DFT results

Formula; Space group; System; Method; Remark; Result
Mg3Y3IrPt2; P-62m, no. 189; (10-10) facet, 18.9 Å thick film; HISS; -; calculated bandgap energy 0.00 eV
Zr2CoZn; P4/mmm, no. 123; point defect In_{Zn}, 1 out of 8; DFT-r2SCAN; -; substitutional energy 0.02 eV
Y3AlN; Cmcm, no. 63; -; DFT-PBEsol; -; DOS within ~0.4 eV of E_F 0.722 states/eV per atom
SrRu2BGe2; P4/mmm, no. 123; point defect K_{Sr}, 1 out of 4; DFT-r2SCAN; -; DOS within ~0.4 eV of E_F 0.292 states/eV per atom
Mn2Fe4CoNi4Pd; Pmm2, no. 25; -; PET-OMat-S (machine-learned potential); -; formation energy per atom -0.01 eV/atom
Ca2LaIn9; P4/mmm; -; DFT-r2SCAN; -; DOS within ~0.4 eV of E_F 0.471 states/eV per atom
TiRuRhZn; P4mm, no. 99; point defect Zn_{Ru}[0], 32-atom cell, μ_i = μ_i(pure element); SOGGA; doubtful: it includes the strain energy of another functional's geometry; energy of formation -0.13 eV
Ti6NO; P-31c, no. 163; -; DFT-PBEsol; -; "elastic tensor component C33 334.3 GPa; elastic tensor component C44 93.48 GPa; ν_VRH 0.257; polycrystalline P-wave velocity 7.626 km s⁻¹; polycrystalline shear wave velocity 4.359 km s⁻¹; θ_D from the mean sound velocity 608.8 K"